Computed values

When orthorhombic In6PSb5 (Pmm2) is calculated with PET-OMat-S (machine-learned potential), the enthalpy of formation is -0.1 eV per atom.